Simulation summary

PBEsol predicts that hexagonal ordered TiSi0.5Ge0.5 [P-6m2, #187] (-0.8% biaxial strain in the (0001) plane) has a lattice constant a of 3.448 Å, a lattice constant c of 6.524 Å, a density of 4.856 g/cm³, a mean distance to the nearest neighbour of 2.562 Å, a shortest distance from Ti to its first shell of neighbours of 2.551 Å and a longest distance from Ti to its first shell of neighbours of 2.596 Å.
r2SCAN gives Ru5Pt3 [P-6m2] (+1.6% biaxial strain in the (0001) plane) a lattice constant a of 2.769 Å, a lattice constant c of 17.50 Å, a density of 15.58 g/cm³, a mean distance to the nearest neighbour of 2.659 Å, a shortest distance from Pt to its first shell of neighbours of 2.731 Å and a longest distance from Pt to its first shell of neighbours of 2.857 Å.
PBEsol predicts that PbSiGe2 [P3m1] (-0.75% uniaxial strain along [11-20]) has a lattice constant a of 4.168 Å, a lattice constant c of 6.925 Å, a density of 6.096 g/cm³, a mean distance to the nearest neighbour of 2.487 Å, a shortest distance from Ge to its first shell of neighbours of 2.412 Å and a longest distance from Ge to its first shell of neighbours of 2.721 Å.
PBE+D3(BJ) gives trigonal GaBNP [P3m1, #156] a lattice constant a of 3.081 Å, a lattice constant c of 13.53 Å, a density of 3.750 g/cm³ and a mean distance to the nearest neighbour of 1.909 Å.
rev-vdW-DF2 predicts that hexagonal ReSeTe [P-6m2, #187] has a lattice constant a of 3.464 Å, a lattice constant c of 13.16 Å, a density of 9.542 g/cm³ and a mean distance to the nearest neighbour of 2.621 Å.
r2SCAN predicts that orthorhombic HfNbTi2Si4 [Pmmm, #47] (at 2 GPa) has a lattice constant a of 3.629 Å, a lattice constant b of 4.481 Å, a lattice constant c of 7.547 Å, a density of 6.488 g/cm³, a mean distance to the nearest neighbour of 2.591 Å and a shortest distance from Nb to its first shell of neighbours of 2.664 Å.
PBEsol predicts that Zr3TiO8 [I-42m] has a lattice constant a of 5.025 Å, a lattice constant c of 10.38 Å, a density of 5.694 g/cm³, a mean distance to the nearest neighbour of 1.980 Å, a shortest distance from O to its first shell of neighbours of 1.854 Å and a longest distance from O to its first shell of neighbours of 2.191 Å.
PBEsol predicts that an atomically thin sheet of MoReS4 has a lattice constant a of 3.081 Å, a lattice constant b of 5.457 Å, a mean distance to the nearest neighbour of 2.378 Å and a height between the outermost atoms of 3.293 Å.
r2SCAN gives trigonal Ru2PtAg [P3m1, #156] (-1.5% biaxial strain in the (0001) plane) a lattice constant a of 2.706 Å, a lattice constant c of 27.60 Å, a density of 14.38 g/cm³, a mean distance to the nearest neighbour of 2.648 Å, a shortest distance from Ag to its first shell of neighbours of 2.706 Å and a longest distance from Ag to its first shell of neighbours of 2.929 Å.
PBEsol gives orthorhombic SnZrTi2O8 [Pmm2, #25] a lattice constant a of 3.452 Å, a lattice constant b of 3.489 Å, a lattice constant c of 10.45 Å, a density of 5.721 g/cm³ and a mean distance to the nearest neighbour of 1.971 Å.
PBEsol predicts that monoclinic ordered Si0.5Ge0.375Sn0.125 [Pm, #6] (+2% biaxial strain in the (001) plane) has a lattice constant a of 6.698 Å, a lattice constant b of 4.060 Å, a lattice constant c of 6.824 Å, a density of 4.017 g/cm³, a mean distance to the nearest neighbour of 2.413 Å and a shortest distance from Sn to its first shell of neighbours of 2.549 Å.
PBEsol gives monoclinic ordered In0.25Ga0.75N [Cm, #8] (+1.5% biaxial strain in the (100) plane) a lattice constant a of 12.03 Å, a lattice constant b of 3.315 Å, a lattice constant c of 5.764 Å, a density of 6.243 g/cm³, a mean distance to the nearest neighbour of 1.978 Å and a shortest distance from Ga to its first shell of neighbours of 1.932 Å.